Calculated properties

When the reaction N-MoF5* + NH3 → N-MoF4(NH2)* + HF (co-reactant's ligand exchange; following N-H* + MoF6 → N-MoF5* + HF; the grafted Mo is bonded to one N of the surface; one surface proton has also moved) on β-Si3N4(0001) terminated with 6.0 NH2 and 6.0 NH groups per nm² (1.50 nm² cell) is calculated with transition-state theory on ωB97M-V//r²SCAN+rVV10 (remark: r2SCAN+rVV10 missed its lab check on barriers; the products lie above the transition state; the saddle may be that of another motion), the lg(r/s⁻¹) per free surface site, gas → TS, 1 Torr, 100 °C is -3.2, the lg(r/s⁻¹) per free surface site, gas → TS, 1 Torr, 200 °C is -2.4, the lg(r/s⁻¹) per free surface site, gas → TS, 1 Torr, 300 °C is -1.9, the lg(r/s⁻¹) per free surface site, gas → TS, 1 Torr, 400 °C is -1.5, the log10(k/s⁻¹) from the adsorbed state at 100 °C is 0.3 and the log10(k/s⁻¹) from the adsorbed state at 200 °C is 2.5.
We ran r²SCAN+rVV10 on the Sn-vacancy defect in suspended monolayer SnS with the puckered, black-phosphorus-like structure (remark: not checked against measurements) and found that its formation enthalpy of the neutral defect relative to α-Sn is 1.56 eV, its neutral-state formation energy at the Sn-rich chemical potential limit is 1.56 eV and its neutral-state formation energy at the S-rich chemical potential limit is 0.79 eV.
We ran ωB97M(2)//PBE0-D3(BJ) on the gas-phase reaction HfCp2(OMe)2 → HfCp2(OMe) + OMe (remark: not checked against measurements) and found that its bond-breaking enthalpy at 298 K is 419.4 kJ/mol.
We ran DFT (r2SCAN) on chromium interstitial migration in InGaZnO4 (IGZO) in P2/m (with its cations ordered, path: the lowest for long-range travel along one line, charge +3) (remark: depends on the cell's size; a rival form or path lies close; the supercell may bias an open shell's anisotropy; not checked against measurements) and found that its ∂Em/∂ε_biax in the (001) plane, tensile strain positive is -199 meV/% and its strain coefficient of the migration energy under uniaxial tension along [100] is -103 meV/%.
We ran rev-vdW-DF2 with spin-orbit coupling on 5-ML WSe2 with AbA/BcB/AbA/BaB/AbA interlayer registry (sites lettered from the bottom, anions in capitals) (remark: not checked against measurements) and found that its CBM energy at 0.56 of the distance from Γ to K, referenced to the top-surface vacuum level is -4.090 eV, its contribution of layer 1 from the bottom to the conduction band minimum is 11 %, its contribution of layer 2 from the bottom to the conduction band minimum is 23 %, its contribution of layer 3 from the bottom to the conduction band minimum is 40 %, its contribution of layer 4 from the bottom to the conduction band minimum is 16 % and its contribution of layer 5 from the bottom to the conduction band minimum is 9 %.
When the Ru_5 cluster on α-cristobalite SiO2(101) (4.9 NH2/nm²) (lowest form found, unreacted with the surface) is calculated with DFT (PBEsol) (remark: the same calculation in r2SCAN+rVV10 missed its lab check; may include a change of the surface itself; rests on an intact structure that is metastable against reacting with the surface; a cluster changed between flat and heaped in this method; the surface is metastable, as it has a lower form), the splitting energy into 3-atom + 2-atom adsorbed clusters is 4.79 eV.
We ran HISS on gallium-site lead in GaN (gallium nitride) (net spin 0 μB at charge +1 and 1 μB at charge 0) (remark: from an extrapolated curve; such barriers missed their lab check, and real ones can be far lower) and found that its classical electron capture barrier at charge +1 from the configuration coordinate diagram is 0.00 eV.
We ran HSE06 on r²SCAN+rVV10 geometries on B in place of Al at the 180° domain wall on (21-30) in wurtzite AlN (an IDB* with a kink every 2½ cells, whose step moves those kinks, at +2% biaxial strain across the polar axis, charge 0, one defect per 82 Å² of wall) (remark: not checked against measurements) and found that its defect binding energy at the domain wall, where positive values favor binding is 0.149 eV and its abs(ΔE) between the two domains is 0.000 eV.
We ran DFT (PBEsol) on wurtzite Al0.67Sc0.33N with La on 8.33% of the cation sites ((0001) film at -3% biaxial strain, one quasi-random Al28Sc16La4N48 cell) (remark: not checked against measurements) and found that its cell length a is 3.233 Å and its cell length c is 5.248 Å.
When the reaction OH(surface) + 1/2 Cl2(g) → Cl(surface) + 1/2 O2(g) + 1/2 H2(g) on OH/H-terminated Si(100)-(2×1), one OH and one H per dimer with the OH all on one side of the row, with 3.4 OH per nm² replaced by Cl (1.18 nm² cell) is calculated with RPBE//r²SCAN+rVV10 (remark: r2SCAN+rVV10 missed its lab check on metals), the cumulative average reaction energy up to this coverage, starting from zero is 1.27 eV.
We ran r²SCAN+rVV10 on the reaction OH(surface) + 1/2 Cl2(g) → Cl(surface) + 1/2 O2(g) + 1/2 H2(g) on hydroxylated bixbyite In2O3(111), with 3.4 bridging OH per nm², after replacing 1.1 OH per nm² by Cl (1.78 nm² cell) (remark: not checked against measurements) and found that its cumulative average reaction energy up to this coverage, starting from zero is 0.49 eV.
When wz-AlN with a cation-site Dy concentration of 33.3% (stress-free, one quasi-random Al32Dy16N48 cell, uniform polarization reversal through the layered hexagonal structure) is calculated with r²SCAN+rVV10 (remark: not checked against measurements), the polarization switching barrier is 225.9 meV per formula unit, the total energy change on polarization reversal with the dopant configuration frozen is 2.0 meV per formula unit and the half of the polarisation reversal 2P_s along the c-axis is 107.8 μC/cm².
When the band of the skeletal bend at C bonded to two C and N (mixed with the skeletal bend at CH bonded to two C; skeletal bend at Hf bonded to N and six O; the 3rd highest in wavenumber of 4 such; one mode per cell) at the reacting site after the step OH* + aniline → NHPh* + H2O on hydroxylated monoclinic HfO2(-111) with terminal and bridging OH densities of 2.3 and 2.3 nm⁻² respectively (1.3 nm² cell) is calculated with DFT (PBEsol) (remark: such values missed their lab check in r2SCAN+rVV10; the product may have lower forms), the band position (harmonic approximation) is 475 cm^-1.
We ran rev-vdW-DF2 on NH2NH adsorbed on the (110) face of molybdenum already covered with 1.7 cyclopentadienyl ligands per square nanometer (1.75 nm² cell) (remark: this method missed its lab check on clean surfaces) and found that its ΔEf [NH3(g)/H2(g) reference] is -0.15 eV.
When magnesium in an interstitial position in hexagonal cadmium selenide (with the pure elements as reservoirs) is calculated with hybrid DFT (HSE06) (remark: a lower state may be missing; not checked against measurements), the formation energy for EF in the middle of the band gap is -0.86 eV, the stable charge state q at midgap EF is 2 e and the formation energy in the +2 charge state with the Fermi level at the valence band maximum is -2.44 eV.
We ran DFT (r2SCAN) on a free-standing (11-20) nanofilm (thickness 1.75 nm) of WC (tungsten carbide) in P-6m2 (12 atomic layers) (remark: magnetic here, unlike the bulk, perhaps spuriously; functionals differ widely on its moments) and found that its largest local magnetic moment on any atom is 0.16 μ_B, its min. on-site moment μ_min (negative if antiparallel to μ_max) is -0.02 μ_B and its Σμ_i over all atoms in the 24-atom cell is 0.26 μ_B.
When aluminum-site silicon in ordered In0.125Al0.875N in Cm (an ordered alloy, on the 4b site with 4 N neighbours at a mean 1.89 Å, with chemical potentials relative to the elements of -2.71 eV for Si and -3.06 eV for Al) is calculated with r²SCAN with HSE06 band edges (remark: not checked against measurements), the formation energy in the +1 charge state with the Fermi level at the valence band maximum is -2.33 eV and the formation energy for EF in the middle of the band gap is -0.07 eV.
When the gas-phase reaction GaCl2(NHMe) → GaCl2 + NHMe is calculated with CCSD(T)//PBE0-D3(BJ) (remark: not checked against measurements), the bond-breaking enthalpy at 298 K is 344.2 kJ/mol.
We ran ωB97M-V//ωB97X-D3(BJ) on gaseous PbBr (name: lead monobromide) and found that its positive-ion energy change on relaxing from the neutral's geometry is -0.08 eV and its anion energy change on optimisation from the neutral molecule's geometry is -0.14 eV.
We ran r²SCAN+rVV10 on a surface Al atom (bonded to 5 O; 2.4 Å below the adsorbate-free surface's top heavy atom) beside intact adsorbed HfCl4 on bare a-Al2O3 surface (coverage 0.90 per nm²) (remark: one small patch, and a learned potential made the glass; at best metastable, as a reacted form is lower) and found that its smallest bonded Al–O distance is 1.80 Å and its maximum Al–O bond length is 2.02 Å.
We ran r²SCAN-D4/SMD//B3LYP-D4 on Si-Si bond cleavage in Si(OH)3-SiH3 (a cluster model of silicon) by HCl in aqueous solution (3 further explicit waters, etchant at 1 mol/L, its parts already together, an alternative to the lowest path found, associative path) (remark: this method missed its lab check) and found that its free energy of activation ΔG_act (25 °C, max. rise from reactants or any prior minimum) is 127.9 kJ/mol.
We ran LAK on r²SCAN geometries on SiGe (F-43m) with In on 3.7% of the Ge sites (8.7×10²⁰ cm⁻³) (ordered alloy, periodic array of neutral dopants, at the undoped r2SCAN lattice, no spin-orbit coupling) (remark: not checked against measurements; the Fermi level is uncertain) and found that its hole Fermi energy measured down from the top of the valence band is 0.315 eV and its EC − EF is 1.250 eV.
When wz-AlN with a cation-site In concentration of 33.3% ((0001) film at +3% biaxial strain, one quasi-random Al32In16N48 cell, single domain) is calculated with DFT (r2SCAN) (remark: the same calculation in r2SCAN+rVV10 missed its lab check), the effective d33 of a film clamped by its substrate, along the film normal is 6.87 pm/V.
We ran B2GP-PLYP-D3(BJ)//ωB97X-D3(BJ) on the gas-phase dissociative ionization e⁻ + LaCl2(OMe) → LaCl2⁺ + OCH3 + 2 e⁻ (remark: not checked against measurements) and found that its 0 K thermochemical threshold energy is 10.91 eV.